PET-OMat-S (machine-learned potential) predicts that lanthanum aluminum germanide [I4$_{1}$md, no. 109] (+1.5% uniaxial strain along [110], other dimensions held) has a strain energy of 2.185 meV atom⁻¹ and a σ$_{uniaxial}$ (tensile > 0) of 1.901 GPa.
WC predicts that rutile-type ruthenium(IV) oxide has a lowest zone-center optical phonon frequency (negative if imaginary) of 172.8 cm⁻¹.